Calculated properties

Task: estimate the r²SCAN result for PtU2C2 [I4/mmm].
Answer: Re(ε) at 633 nm 10 and imaginary dielectric function ε_2(633 nm) 15

Q: What does r²SCAN give for RhNb14Ta [P4/mmm]?
A: The Re(ε) at 633 nm is -8.2 and the imaginary dielectric function ε_2(633 nm) is 27.

Q: What does r²SCAN+rVV10 give for IrTeSe [P3m1]?
A: The Re(ε) at 633 nm is 1.6 and the imaginary dielectric function ε_2(633 nm) is 8.6.

Task: estimate the r²SCAN result for Zn9Sr2Ba [R-3m].
Answer: Re(ε) at 633 nm -16 and imaginary dielectric function ε_2(633 nm) 11

Q: What does r²SCAN give for YTa2Fe2 [I4/mmm]?
A: The Re(ε) at 633 nm is 4.4 and the imaginary dielectric function ε_2(633 nm) is 23.

Task: estimate the r²SCAN result for AlInTa4C2 [P-6m2].
Answer: Re(ε) at 633 nm 2.4 and imaginary dielectric function ε_2(633 nm) 13

Q: What does r²SCAN+rVV10 give for Ba3Pd2P2 [Immm]?
A: The Re(ε) at 633 nm is 10 and the imaginary dielectric function ε_2(633 nm) is 11.

Q: What does r²SCAN give for SnPdBaSi2 [I4mm]?
A: The Re(ε) at 633 nm is 4.0 and the imaginary dielectric function ε_2(633 nm) is 16.